With transition-state theory on optB88-vdW//r²SCAN+rVV10, we obtain for the reaction HfCpCl3 → Hf(C5H5)Cl2* + Cl* (HfCpCl3 = trichloro(cyclopentadienyl)hafnium) at a full inhibitor layer of acetylacetone (enol) (bound by Hacac → C5H7O2* + ½ H2; 2.7 per nm²) on W(110) (clean surface) (1.48 nm² slab cell, gas phase at 10 Pa) (remark: not checked against measurements; from a constrained structure, not a true saddle; with estimated vibrations) a log10 of the rate constant of the reaction from the adsorbed state in s⁻¹ (250 °C) of -5.2. With RPBE//rev-vdW-DF2, we obtain for Ti(CH3NCH2)* on N/Ti-terminated TiN(100) (remark: the same calculation in rev-vdW-DF2 missed its lab check) a formation energy (against Ti(s), CH4(g), NH3(g) and H2(g)) of 3.85 eV.